Calculated properties

Au2Zr, film, in (100) orientation,, around 7 angstroms thick, outermost gold swapped out for silver
functional: GGA-PBEsol
electronic DOS in a window of about ±0.2 eV centered on the Fermi energy: 1.004 states/eV per atom

Au2PtLa8, film, in (110) orientation,, about 10 Å thick, orientation given in the ordered crystal's axes, with yttrium in place of the outermost lanthanum
functional: HISS
electron work function: 2.95 eV